Computed values

## clean Cu(111), surface Cu atom (bonded to 9 Cu, and to Se of the adsorbate; 0.1 Å above the adsorbate-free surface's top heavy atom) beside intact adsorbed H2Se, at a coverage of 1.14/nm²
r2SCAN on r2SCAN+rVV10 geometries results
Bader charge of Cu (ground state): 0.05 e
Bader charge of Cu (with the core hole, counting its charge): 0.56 e